r2SCAN+rVV10 gives B20.4Si18.8O45.5N15.2 glass (remark: a learned potential made the glass) a mass density of 2.187 g/cm^3, a Young's modulus of elasticity of 70.6 GPa, a ⟨CN_cation⟩ of 3.44, an average distance between bonded atoms of 1.540 Å and a formation energy per atom of -2.23 eV/atom.
r2SCAN+rVV10 predicts that Se-Si-In glass (22 at.% Si and 20 at.% In, balance Se) (remark: a learned potential made the glass) has a mass density of 4.272 g/cm^3, a Young's modulus of elasticity of 19.3 GPa, a mean coordination number of 2.70, an average distance between bonded atoms of 2.454 Å and a formation energy per atom of -0.442 eV/atom.
r2SCAN+rVV10 predicts that boron calcium silicon oxide glass (B0.38Ca0.34Si0.28O1.47) (remark: a learned potential made the glass) has a mass density of 2.635 g/cm^3, a Young's modulus of elasticity of 64.3 GPa, a ⟨CN_cation⟩ of 4.46, an average distance between bonded atoms of 1.937 Å and a formation energy per atom of -2.98 eV/atom.
a learned potential predicts that silicon yttrium magnesium oxide glass (Si0.43Y0.36Mg0.21O1.61) has a mass density of 3.643 g/cm^3, an atomic number density of 76.40 atoms/nm³ and a ⟨CN_cation⟩ of 5.169.
DFT (r2SCAN) gives Co-B-Mo glass (11 at.% B and 11 at.% Mo, balance Co) (remark: a learned potential made the glass) a mass density of 8.860 g/cm^3, a mean coordination number of 12.4, an average distance between bonded atoms of 2.488 Å and a formation energy per atom of 0.124 eV/atom.
r2SCAN+rVV10 predicts that silicon aluminum boron calcium oxide glass (Si0.39Al0.26B0.18Ca0.17O1.61) (remark: a learned potential made the glass) has a mass density of 2.471 g/cm^3, a Young's modulus of elasticity of 63.6 GPa, a ⟨CN_cation⟩ of 4.24, an average distance between bonded atoms of 1.825 Å and a formation energy per atom of -3.03 eV/atom.
DFT (r2SCAN) gives Ni-P-Au glass (18 at.% P and 10 at.% Au, balance Ni) (remark: a learned potential made the glass) a mass density of 9.673 g/cm^3, a mean coordination number of 11.7, an average distance between bonded atoms of 2.502 Å and a formation energy per atom of -0.197 eV/atom.
r2SCAN+rVV10 predicts that zinc silicon tungsten magnesium oxide glass (Zn0.5Si0.2W0.2Mg0.1O1.6) (remark: a learned potential made the glass) has a mass density of 5.145 g/cm^3, a Young's modulus of elasticity of 73.3 GPa, a ⟨CN_cation⟩ of 4.51, an average distance between bonded atoms of 1.900 Å and a formation energy per atom of -2.23 eV/atom.
r2SCAN+rVV10 gives Se-Te-Sb-Ge glass (20 at.% Te, 19 at.% Sb and 14 at.% Ge, balance Se) (remark: a learned potential made the glass) a mass density of 4.949 g/cm^3, a Young's modulus of elasticity of 17.7 GPa, a mean coordination number of 2.53, an average distance between bonded atoms of 2.576 Å and a formation energy per atom of -0.131 eV/atom.
r2SCAN+rVV10 gives titanium zirconium tantalum oxide glass (Ti0.5Zr0.35Ta0.15O2.075) (remark: a learned potential made the glass) a mass density of 5.298 g/cm^3, a Young's modulus of elasticity of 128 GPa, a ⟨CN_cation⟩ of 6.07, an average distance between bonded atoms of 2.025 Å and a formation energy per atom of -3.37 eV/atom.
DFT (r2SCAN) gives Cu-La-Al glass (23 at.% La and 13 at.% Al, balance Cu) (remark: a learned potential made the glass) a mass density of 6.969 g/cm^3, an average distance between bonded atoms of 2.901 Å and a formation energy per atom of -0.155 eV/atom.
DFT (r2SCAN) gives Mg-Si glass (31 at.% Si, balance Mg) (remark: a learned potential made the glass) a mass density of 2.060 g/cm^3, a mean coordination number of 11.3, an average distance between bonded atoms of 3.029 Å and a formation energy per atom of 0.00491 eV/atom.
DFT (r2SCAN) gives amorphous Co67B12Fe11Ta10 (remark: a learned potential made the glass) a mass density of 9.771 g/cm^3, a mean coordination number of 12.2, an average distance between bonded atoms of 2.499 Å and a formation energy per atom of 0.0304 eV/atom.
r2SCAN+rVV10 gives amorphous Ge20Se55Te25 (remark: a learned potential made the glass) a mass density of 4.641 g/cm^3, a Young's modulus of elasticity of 16.4 GPa, a mean coordination number of 2.44, an average distance between bonded atoms of 2.473 Å and a formation energy per atom of -0.0830 eV/atom.
r2SCAN+rVV10 gives Al20.9Si20.1O33.6N25.3 glass (remark: a learned potential made the glass) a mass density of 2.917 g/cm^3, a Young's modulus of elasticity of 175 GPa, a ⟨CN_cation⟩ of 4.19, an average distance between bonded atoms of 1.774 Å and a formation energy per atom of -2.20 eV/atom.
DFT (r2SCAN) predicts that Co-B glass (31 at.% B, balance Co) (remark: a learned potential made the glass) has a mass density of 8.045 g/cm^3, a mean coordination number of 11.9, an average distance between bonded atoms of 2.345 Å and a formation energy per atom of -0.0132 eV/atom.